First-principles data

Hf(NMe2)4 adsorbed on bare amorphous InGaZnO4, coverage 0.86 per nm², intact | r2SCAN+rVV10 (remark: partly dissociated, with a bond stretched by over 18%; one small patch, and a learned potential made the glass) | shortest Hf_ads–O_surf bond distance: 2.03 Å | shortest N_ads–In_surf bond distance: 2.20 Å | shortest N_ads–Zn_surf bond distance: 2.05 Å | shortest N_ads–Ga_surf bond distance: 2.05 Å | largest change in d(Hf–N) from the free to the adsorbed molecule: 0.371 Å | largest change in d(C–N) from the free to the adsorbed molecule: 0.037 Å
HfBr4 on an a-SiO2 surface with an OH density of 4.1 nm⁻², intact molecule, surface coverage 0.69 nm^-2 | r2SCAN+rVV10 (remark: distant slab atoms move, so it may depend on the cell's size; one small patch, and a learned potential made the glass; the surface is metastable, as it has a lower form) | shortest Hf_ads–O_surf bond distance: 2.32 Å | shortest O-H···Br hydrogen bond length, from surface H to acceptor Br: 2.45 Å | largest change in d(Br–Hf) from the free to the adsorbed molecule: 0.158 Å
Hf(OiPr)4 adsorbed on W(110), with half a layer of O in threefold hollows (2×1), coverage 0.59 per nm², intact | r2SCAN+rVV10 | shortest Hf_ads–O_surf bond distance: 2.17 Å | shortest O_ads–W_surf bond distance: 2.11 Å | largest change in d(Hf–O) from the free to the adsorbed molecule: 0.220 Å | largest change in d(C–O) from the free to the adsorbed molecule: 0.056 Å | largest change in d(C–H) from the free to the adsorbed molecule: 0.043 Å
HfCp(NMe2)3 adsorbed on bare α-MoO3(010), intact molecule, surface coverage 0.77 nm^-2 | r2SCAN+rVV10 (remark: the gap nearly closes, so it's sensitive to the cell and method) | shortest Hf_ads–O_surf bond distance: 2.29 Å | largest change in d(Hf–N) from the free to the adsorbed molecule: 0.124 Å | largest change in d(Hf–C) from the free to the adsorbed molecule: -0.046 Å
Hf(OiPr)4 adsorbed on Mo(110), with half a layer of O in threefold hollows (2×1), intact molecule, surface coverage 0.55 nm^-2 | r2SCAN+rVV10 | shortest Hf_ads–O_surf bond distance: 2.17 Å | shortest O_ads–Mo_surf bond distance: 2.13 Å | largest change in d(Hf–O) from the free to the adsorbed molecule: 0.215 Å | largest change in d(C–O) from the free to the adsorbed molecule: 0.050 Å | largest change in d(C–H) from the free to the adsorbed molecule: 0.049 Å
Hf(MeCp)2Me(OMe) adsorbed on Ru(0001), with a quarter layer of O in hcp hollows (2×2), intact molecule, surface coverage 0.57 nm^-2 | vdW-DF2 (remark: at best metastable, as a reacted form is lower in r2SCAN+rVV10) | shortest Hf_ads–O_surf bond distance: 2.31 Å
HfF4 adsorbed on the clean Cu2O(111) surface, intact molecule, surface coverage 0.81 nm^-2 | r2SCAN+rVV10 (remark: distant slab atoms move, so it may depend on the cell's size; the surface is metastable, as it has a lower form) | shortest Hf_ads–O_surf bond distance: 2.06 Å | shortest F_ads–Cu_surf bond distance: 1.91 Å | largest change in d(Hf–F) from the free to the adsorbed molecule: 0.154 Å
HfCp(NMe2)3 adsorbed on bare RuO2(110), coverage 0.85 per nm², intact | rev-vdW-DF2 (remark: at best metastable, as a reacted form is lower in r2SCAN+rVV10) | shortest Hf_ads–O_surf bond distance: 2.20 Å
HfCl4 adsorbed on TiN(111), with a full layer of O in the places of the next N, and H on one O in three, coverage 1.08 per nm², intact | r2SCAN+rVV10 (remark: an idealized termination) | shortest Hf_ads–O_surf bond distance: 2.02 Å | shortest O-H···Cl hydrogen bond length, from surface H to acceptor Cl: 2.05 Å | largest change in d(Hf–Cl) from the free to the adsorbed molecule: 0.126 Å
HfCl4 on Si0.5Ge0.5(100) whose Si–Ge dimers carry OH on Si and H on Ge, alternating sides along the row, intact molecule, surface coverage 0.82 nm^-2 | r2SCAN+rVV10 (remark: one random arrangement of the alloy) | shortest Hf_ads–O_surf bond distance: 2.26 Å | shortest O-H···Cl hydrogen bond length, from surface H to acceptor Cl: 2.32 Å | largest change in d(Hf–Cl) from the free to the adsorbed molecule: 0.057 Å
Hf(OMe)4 adsorbed on hydroxylated α-Al2O3(0001), with 15.3 bridging OH per nm², intact molecule, surface coverage 0.73 nm^-2 | r2SCAN+rVV10 | shortest Hf_ads–O_surf bond distance: 2.38 Å | d_min(H···O) for O-H···O hydrogen bonds donated by the surface: 1.53 Å | largest change in d(Hf–O) from the free to the adsorbed molecule: 0.134 Å | largest change in d(C–O) from the free to the adsorbed molecule: 0.022 Å
Hf(NMe2)4 adsorbed on hydroxylated anatase TiO2(001), with 4.7 terminal OH per nm², coverage 0.78 per nm², intact | r2SCAN+rVV10 (remark: the real surface's reconstruction is left out; at best metastable, as a reacted form is lower in r2SCAN+rVV10) | shortest Hf_ads–O_surf bond distance: 2.22 Å | shortest N_ads–Ti_surf bond distance: 2.04 Å | largest change in d(Hf–N) from the free to the adsorbed molecule: 0.323 Å | largest change in d(C–N) from the free to the adsorbed molecule: 0.031 Å | largest change in d(C–H) from the free to the adsorbed molecule: -0.013 Å
HfCp(NMe2)3 adsorbed on bare β-Ga2O3(010), intact molecule, surface coverage 0.73 nm^-2 | r2SCAN+rVV10 (remark: partly dissociated, with a bond stretched by over 18%; the surface is metastable, as it has a lower form; a bond of the surface opens) | shortest Hf_ads–O_surf bond distance: 2.09 Å | shortest N_ads–Ga_surf bond distance: 1.96 Å | largest change in d(Hf–N) from the free to the adsorbed molecule: 0.509 Å | largest change in d(Hf–C) from the free to the adsorbed molecule: 0.108 Å | largest change in d(C–N) from the free to the adsorbed molecule: 0.057 Å